Calculated properties

HSE run on As1 Mg4 P2 Rb1 [P4/mmm, #123], neutral Mg vacancy (V_{Mg}), 32-atom cell, μi = μi(pure element) (remark: doubtful: it includes the strain energy of another functional's geometry) finished: ΔEf = 3.52 eV